According to HSE06 hybrid DFT, Cd6ZnHg3Se2Te8 (Pm) (remark: doubtful: it includes the strain energy of another functional's geometry) has a mixing enthalpy with respect to R3m Cd3Hg2SeTe4 and R3m Cd3Zn2SeTe4 of 0.244 meV/atom.
At the PBEsol+D3(BJ) level, Cd6Zn3HgSe2Te8 (Pm) (remark: doubtful: it includes the strain energy of another functional's geometry) shows a mixing enthalpy with respect to R3m Cd3Hg2SeTe4 and R3m Cd3Zn2SeTe4 of 0.382 meV/atom.